First-principles data

interstitially incorporated O close to where the SiO₂ film meets the Si(001) substrate in model 2 (0.0 Å into the Si from interface 1, bonded to 2 Si at charge 0) was studied in r²SCAN (remark: one site in one model; shallow levels aren't counted; the defect moves or rebonds away from this site), where its Fermi-level-independent charge state within the band gap of Si equals 0.00 e. Within HISS, an O vacancy near the interface of HfO2/SiO2 on Si(001) (model 2) (2.0 Å into the amorphous HfO₂ from interface 3, the second SiO₂/HfO₂ interface, bonded to 3 hafnium atoms) (remark: one site in one model; shallow levels aren't counted; the defect moves or rebonds away from this site; a lower structure may be missing) is found to have a Fermi-level-independent charge state within the band gap of Si of 2 e.